Q: What does PBEsol give for the (100) surface of Nb2Fe [I4/mmm] (7.8 Å film)?
A: The electronic DOS in a window of about ±0.2 eV centered on the Fermi energy is 1.155 states/eV per atom, the spin polarization near E_F is -13.53 % and the largest on-site spin moment is 1.836 μ_B.

Task: estimate the LDA result for a (111)-oriented surface of fcc palladium (8.9 Å thin film).
Answer: electronic DOS in a window of about ±0.2 eV centered on the Fermi energy 2.434 states/eV per atom

Task: estimate the TM result for a (001)-oriented surface of LaSn [Cmcm] (6.6 Å thin film).
Answer: electronic DOS in a window of about ±0.2 eV centered on the Fermi energy 1.301 states/eV per atom

Q: What does LDA give for a (100)-oriented surface of Ti4MoIr3 [I4/mmm] (4.4 Å thin film)?
A: The electronic DOS in a window of about ±0.2 eV centered on the Fermi energy is 0.697 states/eV per atom.

Q: What does PBEsol give for a (001)-oriented surface of SrPdP [P213] (6.4 Å thin film)?
A: The electronic DOS in a window of about ±0.2 eV centered on the Fermi energy is 0.473 states/eV per atom.

Q: What does HSE06 give for ZrAgAl [I4mm]?
A: The electronic DOS in a window of about ±0.2 eV centered on the Fermi energy is 0.352 states/eV per atom and the average Fermi velocity is 5.786 10⁵ m/s.

Task: estimate the r2SCAN result for a (100)-oriented surface of LaRhGeO [P4/nmm] (6.2 Å thin film).
Answer: electronic DOS in a window of about ±0.2 eV centered on the Fermi energy 0.368 states/eV per atom

Task: estimate the PBEsol result for V2Pd3 [I4/mmm].
Answer: electronic DOS in a window of about ±0.2 eV centered on the Fermi energy 0.948 states/eV per atom, Voigt–Reuss–Hill shear modulus 94.07 GPa, VRH-averaged elastic modulus E 246.4 GPa, single-crystal elastic constant C11 400.1 GPa, single-crystal elastic constant C12 80.39 GPa and single-crystal elastic constant C13 164.0 GPa

Task: estimate the r2SCAN result for a (10-10)-oriented surface of Y3CoAl3Sn2 [P-62m] (12.4 Å thin film).
Answer: electronic DOS in a window of about ±0.2 eV centered on the Fermi energy 0.535 states/eV per atom

Q: What does HSE06 give for a (010)-oriented surface of Nb2WMo3 [Cmmm] (20.2 Å thin film) (remark: doubtful)?
A: The electronic DOS in a window of about ±0.2 eV centered on the Fermi energy is 0.466 states/eV per atom.

Q: What does HISS give for the (100) surface of Y3Sc7 [C2/m] (8.3 Å film)?
A: The electronic DOS in a window of about ±0.2 eV centered on the Fermi energy is 1.549 states/eV per atom.

Q: What does HSE12 give for CaYRh4Sn2 [P-6m2]?
A: The electronic DOS in a window of about ±0.2 eV centered on the Fermi energy is 0.443 states/eV per atom.

Task: estimate the WC result for a (101)-oriented surface of Sc5PtNi4 [P4/mmm] (9.3 Å thin film).
Answer: electronic DOS in a window of about ±0.2 eV centered on the Fermi energy 0.724 states/eV per atom

Task: estimate the r2SCAN+rVV10 result for TiPtGe2 [Pmc21].
Answer: electronic DOS in a window of about ±0.2 eV centered on the Fermi energy 0.499 states/eV per atom

Q: What does mBEEF give for a film, in (10-10) orientation, of Ca3PtAl3Sn2 (approximately 12 Å thick, indexed in the unit cell of the ordered structure)?
A: The electronic DOS in a window of about ±0.2 eV centered on the Fermi energy is 0.457 states/eV per atom.

Task: estimate the LDA result for a (110)-oriented surface of VSnO4 [I41md] (4.6 Å thin film).
Answer: electronic DOS in a window of about ±0.2 eV centered on the Fermi energy 0.228 states/eV per atom and largest on-site spin moment 0.000 μ_B

Task: estimate the r2SCAN+rVV10 result for a (11-20)-oriented surface of Sr2Ni3 [P-3m1] (8.1 Å thin film).
Answer: electronic DOS in a window of about ±0.2 eV centered on the Fermi energy 1.142 states/eV per atom

Q: What does PBEsol give for a (110)-oriented surface of TaNb9 [P4/mmm] (9.2 Å thin film)?
A: The electronic DOS in a window of about ±0.2 eV centered on the Fermi energy is 1.282 states/eV per atom.

Task: estimate the r2SCAN result for a film, in (100) orientation, of Mg6AuGa (approximately 7 Å in thickness, {110}-oriented with respect to the parent tetragonal axes).
Answer: electronic DOS in a window of about ±0.2 eV centered on the Fermi energy 0.329 states/eV per atom

Task: estimate the r2SCAN result for a (11-20)-oriented surface of IrRhCoCu [P3m1] (6.6 Å thin film).
Answer: electronic DOS in a window of about ±0.2 eV centered on the Fermi energy 0.698 states/eV per atom, spin polarization near E_F -21.17 % and largest on-site spin moment 2.290 μ_B

Q: What does PBEsol give for a (110)-oriented surface of AgCu5Zn4 [P4/mmm] (4.2 Å thin film) (remark: doubtful: the cells may differ in a second way, such as a distortion that only some of them made, so their differences needn't come from the stated change)?
A: The electronic DOS in a window of about ±0.2 eV centered on the Fermi energy is 0.403 states/eV per atom.

Task: estimate the MS0 result for Mo2ReS4Se2 [Cm].
Answer: electronic DOS in a window of about ±0.2 eV centered on the Fermi energy 0.571 states/eV per atom

Task: estimate the HSE06 result for a (110)-oriented surface of MgPd5Al4 [P4/mmm] (6.4 Å thin film).
Answer: electronic DOS in a window of about ±0.2 eV centered on the Fermi energy 0.307 states/eV per atom

Task: estimate the r2SCAN+rVV10 result for a (11-20)-oriented surface of NiAgCu5 [R3m] (3.9 Å thin film) (remark: doubtful).
Answer: electronic DOS in a window of about ±0.2 eV centered on the Fermi energy 0.377 states/eV per atom and spin polarization near E_F -30.37 %

Q: What does PBEsol give for a (100)-oriented surface of SrCaSi4 [I-4m2] (8.6 Å thin film)?
A: The electronic DOS in a window of about ±0.2 eV centered on the Fermi energy is 0.351 states/eV per atom.

Q: What does PBEsol give for CrPt5 [P4/mmm]?
A: The electronic DOS in a window of about ±0.2 eV centered on the Fermi energy is 1.239 states/eV per atom, the spin polarization near E_F is 4.36 %, the Voigt–Reuss–Hill shear modulus is 99.10 GPa, the VRH-averaged elastic modulus E is 266.5 GPa, the single-crystal elastic constant C11 is 505.2 GPa and the single-crystal elastic constant C12 is 150.7 GPa.

Task: estimate the BLYP result for a film, in (110) orientation, of La2AgCu (around 8 angstroms thick, outermost silver swapped out for gold) (remark: doubtful).
Answer: electronic DOS in a window of about ±0.2 eV centered on the Fermi energy 1.126 states/eV per atom

Task: estimate the r2SCAN result for a (11-20)-oriented surface of VTi3C3N [R3m] (7.5 Å thin film).
Answer: electronic DOS in a window of about ±0.2 eV centered on the Fermi energy 0.344 states/eV per atom

Q: What does HSE06 give for a (10-10)-oriented surface of ScRuIn [P-62m] (4.4 Å thin film)?
A: The electronic DOS in a window of about ±0.2 eV centered on the Fermi energy is 0.515 states/eV per atom.

Q: What does MS0 give for a (110)-oriented surface of HfAs [Cmcm] (10.0 Å thin film)?
A: The electronic DOS in a window of about ±0.2 eV centered on the Fermi energy is 0.493 states/eV per atom.

Q: What does HSE06 give for the (11-20) surface of VPdS2 [P-6m2] (4.6 Å film)?
A: The electronic DOS in a window of about ±0.2 eV centered on the Fermi energy is 0.429 states/eV per atom.

Q: What does HSE06 give for the (010) surface of La3Ag3In [P-1] (11.2 Å film)?
A: The electronic DOS in a window of about ±0.2 eV centered on the Fermi energy is 0.829 states/eV per atom.